First-principles data

Compound	Space group	Method	net magnetization [Bohr magnetons per atom]
KS5Ta	C2221	r2SCAN+rVV10	0.0